Hf₂Sn₂S₇Te (space group #8) (at 6 gigapascals) was studied in DFT-r2SCAN, where its volume equals 22 Å³/atom.
CdMgSeTe (space group #123) was studied in PET-OMAD-S (machine-learned potential), where its volume equals 24 Å³/atom.